Calculated properties

PET-OMat-S (machine-learned potential) run on hexagonal CdWN2 in P63mc finished: cell volume per atom = 12.3 Å^3/atom
LDA run on monoclinic TiTe2S in P21/m finished: electronic DOS in a window of about ±0.2 eV centered on the Fermi energy = 0.278 states/eV per atom
r2SCAN run on trigonal Co2GaGe2 in P-3m1 finished: cell volume per atom = 13.4 Å^3/atom
PBEsol run on tetragonal ordered Au4Sn0.5Si0.5 in P-42m (remark: doubtful: the cell and its end members may not have kept one structure) finished: alloy formation enthalpy from the I-42m parent compounds Au4Si and Au4Sn = 7.309 meV atom⁻¹